DFT results

Q: What does r2SCAN+D3(BJ) give for C₂H₆Cl₅SeTa (Cmc2₁) (biaxially strained by -1% in the (001) plane)?
A: The hole effective mass (harmonic mean over directions) is 3.939 m_0, the energy relative to the unstrained structure is 0.219 meV atom⁻¹ and the mean in-plane stress (negative in compression) is -0.217 GPa.

Q: What does r²SCAN give for HfLaO₆Sb (P312) (remark: doubtful)?
A: The hole effective mass (harmonic mean over directions) is 3.428 m_0.

Task: estimate the AM05+U result for Ba2CePuO6 (Fm-3m).
Answer: hole effective mass (harmonic mean over directions) 1.640 m_0 and highest spin moment of any atom 4.245 μ_B

Q: What does GGA-PBEsol give for a sheet of As4S3Te3 (remark: doubtful)?
A: The hole effective mass (harmonic mean over directions) is 0.271 m_0.

Q: What does r2SCAN+D3(BJ) give for C₇H₄I₂O (P2₁)?
A: The hole effective mass (harmonic mean over directions) is 1.117 m_0.

Q: What does GGA-PBEsol give for Cs₂F₅HfKO (I4mm) (remark: doubtful: two programs disagree under PBEsol)?
A: The hole effective mass (harmonic mean over directions) is 3.432 m_0.

Q: What does GGA-PBEsol give for ordered In₀.₇₅Ga₀.₁₂₅Al₀.₁₂₅N (P3m1) (biaxially strained by +1.2% in the (0001) plane)?
A: The hole effective mass (harmonic mean over directions) is 0.133 m_0, the energy relative to the unstrained structure is 3.421 meV atom⁻¹ and the mean in-plane stress (negative in compression) is 3.314 GPa.

Q: What does GGA-PBEsol give for MgZnO2 (I-42d) (+1.5% biaxial strain in the (001) plane)?
A: The hole effective mass (harmonic mean over directions) is 0.903 m_0, the energy relative to the unstrained structure is 1.483 meV atom⁻¹ and the mean in-plane stress (negative in compression) is 1.350 GPa.

Q: What does GLLB-SC give for tetragonal CaTiO3 (I4/mcm) (remark: doubtful)?
A: The hole effective mass (harmonic mean over directions) is 2.283 m_0.

Task: estimate the r²SCAN result for Cl₅Nb (P6₃/mmc) (remark: doubtful).
Answer: hole effective mass (harmonic mean over directions) 5.127 m_0

Q: What does LDA give for C₆H₆Ga₂F₂O₄ (P-1) (remark: doubtful)?
A: The hole effective mass (harmonic mean over directions) is 2.191 m_0.

Task: estimate the LDA result for Cs₂LaO₄Y (P2/m).
Answer: hole effective mass (harmonic mean over directions) 1.062 m_0 and median photon energy hν for optical transitions 8.300 eV

Task: estimate the r²SCAN result for UH2O4 (Cmce) (+2% biaxial strain in the (100) plane).
Answer: hole effective mass (harmonic mean over directions) 1.975 m_0, energy relative to the unstrained structure 2.484 meV atom⁻¹ and mean in-plane stress (negative in compression) 1.722 GPa

Q: What does GGA-PBEsol give for F₆LiNaZr (P312) (using the NaLiTiF₆ cell parameters) (remark: doubtful)?
A: The hole effective mass (harmonic mean over directions) is 2.128 m_0.

Q: What does r²SCAN give for ordered HgPbS₀.₅Se₁.₅ (P3m1)?
A: The hole effective mass (harmonic mean over directions) is 0.209 m_0.

Q: What does GGA-PBEsol give for ordered Zr₀.₅Ti₀.₅GeO₄ (I-4) (biaxially strained by +1.2% in the (001) plane) (remark: doubtful)?
A: The hole effective mass (harmonic mean over directions) is 1.011 m_0.

Q: What does GGA-PBEsol give for F₆GaTl (R-3) (using the InGaF₆ cell parameters) (remark: doubtful)?
A: The hole effective mass (harmonic mean over directions) is 2.751 m_0.

Q: What does r²SCAN give for InGaMgO4 (R3m) (+1.6% biaxial strain in the (0001) plane) (remark: doubtful)?
A: The hole effective mass (harmonic mean over directions) is 2.624 m_0.

Q: What does HSE06+D3 give for C₁₈H₁₀Cl₂O₂Te₂ (P-1) (remark: doubtful)?
A: The hole effective mass (harmonic mean over directions) is 3.152 m_0.

Task: estimate the GGA-PBEsol result for Ag₂As₂BaMgO₈ (P-3) (using the BaMgAg₂V₂O₈ cell parameters) (remark: doubtful).
Answer: hole effective mass (harmonic mean over directions) 1.875 m_0

Task: estimate the GGA-PBEsol result for Al₂Ga₂N₇Sc₃ (R3m) (under uniaxial strain of +1.2% in the [11-20] direction).
Answer: hole effective mass (harmonic mean over directions) 0.562 m_0, energy relative to the unstrained structure 1.649 meV atom⁻¹ and uniaxial tensile stress (negative in compression) 4.422 GPa

Q: What does GGA-PBEsol give for CO₂ (P6₂22) (remark: doubtful)?
A: The hole effective mass (harmonic mean over directions) is 1.742 m_0.

Q: What does r²SCAN give for Cu₂LuO₂ScSe₂ (P4mm) (remark: doubtful)?
A: The hole effective mass (harmonic mean over directions) is 0.603 m_0.

Task: estimate the r2SCAN+D4 result for cinnabar-type HgO (biaxially strained by +0.75% in the (10-10) plane) (remark: doubtful).
Answer: hole effective mass (harmonic mean over directions) 1.873 m_0